DFT results

[rev-vdW-DF2//r2SCAN+rVV10] bare TiN(100) surface, reaction Ru(PhEt)(Et-chd) → Ru(PhEt)* + Et-chd* (Ru(PhEt)(Et-chd) = (1-ethyl-1,4-cyclohexadiene)(ethylbenzene)ruthenium) at a full inhibitor layer of bis(dimethylamino)dimethylsilane (bound by SiMe2(NMe2)2 → SiC4H12N* + C2H6N*; 1.1 per nm²), 1.78 nm² cell (remark: not checked against measurements; a spectator ligand has slipped on or left its metal; a structure isn't fully relaxed; from a constrained structure, not a true saddle; its electronic state is in doubt): activation energy from the adsorbed state = 2.93 eV
[r2SCAN+rVV10] Cl-covered Si(111), reaction GeH4(g) + Cl* → H* + GeH3Cl(g) (exchange with a surface group; the two bonds swap partners) at a surface Si atom, 1.15 nm² cell (remark: not checked against measurements): activation barrier relative to the adsorbed state = 2.19 eV, transition state energy with respect to the isolated reactants = 2.05 eV, activation energy of the reverse reaction starting from the adsorbed products = 2.06 eV, Ea,overall incl. desorption (largest energy increase from any state to a later one) = 2.19 eV